Computed values

PBEsol + harmonic transition-state theory on rescaled r2SCAN geometries and vibrations gives F migration by the interstitial mechanism in WSi2 (I4/mmm) (in the slowest direction, along [001]) (remark: not checked against measurements; most of the impurity would be trapped at vacancies, so a measured diffusivity would be lower) a log₁₀[D(100 °C)/(m² s⁻¹)] of -12.7, a log₁₀[D(400 °C)/(m² s⁻¹)] of -9.9, a log₁₀[D(800 °C)/(m² s⁻¹)] of -8.7, an Arrhenius activation energy E_a of diffusion at 400 °C of 0.45 eV and a log10 D_0 (D_0 in m²/s, T = 400 °C) of -6.6.
RPBE + harmonic transition-state theory on rescaled r2SCAN geometries and vibrations predicts that P migration by the interstitial mechanism in Ta (Im-3m) (remark: not checked against measurements; most of the impurity would be trapped at vacancies, so a measured diffusivity would be lower) has a log₁₀[D(100 °C)/(m² s⁻¹)] of -18.8, a log₁₀[D(400 °C)/(m² s⁻¹)] of -13.2, a log₁₀[D(800 °C)/(m² s⁻¹)] of -10.5, an Arrhenius activation energy E_a of diffusion at 400 °C of 0.94 eV and a log10 D_0 (D_0 in m²/s, T = 400 °C) of -6.1.
PBEsol + harmonic transition-state theory on rescaled r2SCAN geometries and vibrations predicts that diffusion of interstitial P in NbSi2 (P6222) (on the way P takes a site of Si and pushes that atom out, in the fastest direction, along [001]) (remark: not checked against measurements; one saddle of the network is mostly a move of host atoms, with an assumed prefactor; most of the impurity would be trapped at vacancies, so a measured diffusivity would be lower) has a log₁₀[D(100 °C)/(m² s⁻¹)] of -15.3, a log₁₀[D(400 °C)/(m² s⁻¹)] of -11.3, a log₁₀[D(800 °C)/(m² s⁻¹)] of -9.5, an Arrhenius activation energy E_a of diffusion at 400 °C of 0.65 eV and a log10 D_0 (D_0 in m²/s, T = 400 °C) of -6.4.
r2SCAN+rVV10 + harmonic transition-state theory on rescaled r2SCAN geometries and vibrations predicts that Br migration by the interstitial mechanism in Ti2N (P42/mnm) (in the fastest direction, along [001]) (remark: not checked against measurements; the small cell strains the saddle, raising its energy; one saddle of the network is mostly a move of host atoms, with an assumed prefactor; rough, as the barrier is comparable to kT) has a log₁₀[D(100 °C)/(m² s⁻¹)] of -8.3, a log₁₀[D(400 °C)/(m² s⁻¹)] of -7.9, a log₁₀[D(800 °C)/(m² s⁻¹)] of -7.7, an Arrhenius activation energy E_a of diffusion at 400 °C of 0.06 eV and a log10 D_0 (D_0 in m²/s, T = 400 °C) of -7.5.